Simulation summary

harmonic transition-state theory on RPBE//rev-vdW-DF2 predicts that *RuCl2(CO)3 + *Zn → *RuCl(CO)3 + *ZnCl on Ru(0001) (remark: a ligand is bound by another atom than usual; only an estimate, as no saddle converged) has a log10 of the backward rate constant in s⁻¹ (300 °C, per site at unit coverages) of 4.9. r²SCAN + transition-state theory predicts that two H trapped at one O vacancy in amorphous In–Ga–O with an In:Ga cation ratio of 1:5 (averaged over sites) (remark: a learned potential made the glass; not checked against measurements) has a log10 of the lowest-barrier hop's rate per second (charge 0, from two H on metals to one H on metal and a hydroxyl, at 100 °C) of -0.4, a log10 of the lowest-barrier hop's rate per second (charge 0, from two H on metals to one H on metal and a hydroxyl, at 250 °C) of 3.4 and a log10 of the lowest-barrier hop's rate per second (charge 0, from two H on metals to one H on metal and a hydroxyl, at 400 °C) of 5.6. RPBE//rev-vdW-DF2 predicts that the reaction Zr(cyclo[CCHCHCHCH])(N(CH3)2)3* → Zr(N(CH3)2)3* + cyclo[CCHCHCHCH]* on Al-terminated D023-ZrAl3(110) (remark: this method puts whole depositions too far uphill) has a reaction energy (each species adsorbed separately) of -0.22 eV. ωB97M-V/SMD//B3LYP-D4 gives the second transition state in the aqueous oxidation of the Si-Si bond of SiH(OH)-Si on an edge of a ten-atom cage cut from silicon and capped with H, as on a (100) face (a cluster model of silicon) by peracetic acid with HF (3 further explicit waters, etchant at 1 mol/L, its parts already together, multistep oxidation; at this point: Si-O forms, Si-Si breaks and O-O breaks) a Si-Si Wiberg bond order (bond to the leaving group) of 0.76, an intrinsic atomic orbital charge on the central Si of 0.85 e and an intrinsic atomic orbital charge on the leaving Si of -0.02 e. PBEsol on HSE06 geometries gives F on N's site next to Fe on Ga's site in wurtzite GaN (space group P63mc) (charge +1, spin 2, about Cs symmetry, nucleus: Ga with 4 N at 1.91 to 1.95 Å, 3.31 Å from the atom with the most spin) a quadrupole coupling eQVzz/h of ⁶⁹Ga of -7.47 MHz and a net spin on the atom (in its Voronoi cell) of 0.013 electrons. DD-PBE0 on HSE06 geometries gives the sodium–sodium complex (Na_Zn–Na_Zn) in wurtzite ZnO (charge -1, spin 1/2, about Cs symmetry, nucleus: Zn with 4 O at 1.92 to 1.99 Å, 3.08 Å from the atom with the most spin) (remark: the isotropic part lacks core polarization) an isotropic ⁶⁷Zn hyperfine coupling a of -2.91 MHz and an axial ⁶⁷Zn hyperfine coupling b (A∥ = a + 2b) of -0.13 MHz. r²SCAN predicts that mode I cleavage on (100) in SrTiO3 (space group #221) (cubic perovskite, interplanar spacing 1.95 Å at the cleavage plane, asymmetric termination with Sr+O on one face and Ti+O on the other) (remark: in r2SCAN the structure is unstable, or nearly so, even before it's strained; may depend on the slab's thickness; on a k-mesh that may miss the band edges) has a calculated band gap (rigidly separated, far apart) of 1.27 eV. rev-vdW-DF2 gives the reaction Ir(EtCp)(chd)* → Ir(cyclo[CH2CHCHCHCHCH])(EtCp)* + H* on Ir(211) precovered with 7.7 O per nm² (1.82 nm² cell, chd: 1,3-cyclohexadiene) (remark: this method missed its lab check on clean surfaces' barriers; an adsorbate's ring lies on the surface, and has nearly left its metal; a lower path may have been missed) an activation barrier from the adsorbed reactant of 0.13 eV. r²SCAN molecular dynamics gives the recoil ejection of Hf from the surface of (-111) surface of monoclinic HfO2, hydroxylated with 2.3 terminal and 2.3 bridging OH groups per nm², after exchange of OH for Br at 0.8 per nm² (kick along the outward normal to the Hf atom, which has 6 Hf-O and 1 Hf-Br bonds to the surface and lies 2.12 Å below the highest atom, 1.31 nm² cell at 0 K, one trajectory after a recoil of 22.12 eV, the departing fragment being the kicked atoms with any ligands that hung on them, less any that have broken away) a magnetic moment within the departing fragment's atomic spheres (at 147.75 fs) of 0.00 μB, a magnetic moment within the departing fragment's atomic spheres (at 203.33 fs) of 0.00 μB and a magnetic moment within the departing fragment's atomic spheres (at 245.93 fs) of 0.00 μB. HSE gives the chlorine–nitrogen complex (Cl_C–N_i) in 4H-SiC (most stable geometry for each charge state) (remark: its two charges lie on unlike sites or axes; not checked against measurements) a transition level above the valence band top at +2% biaxial strain in the (001) plane (0/-1) of 2.394 eV. RPBE//rev-vdW-DF2 gives AlH(CH3)2Cl(ads) → AlH(CH3)Cl(ads) + CH3(ads) on η2-phase CuAl(001), Al/Cu-terminated, Miller indices referred to axes b < c < a an activation barrier from the adsorbed reactant of 0.43 eV. DD-PBE0 on HSE06 geometries gives the scandium–zirconium complex (Sc_Al–Zr_Al) in w-AlN (charge 0, spin 1/2, about C1 symmetry, nucleus: Al with 4 N at 1.84 to 1.91 Å, 5.35 Å from the atom with the most spin) a quadrupole coupling eQVzz/h of ²⁷Al of 3.07 MHz and a net spin on the atom (in its Voronoi cell) of 0.005 electrons.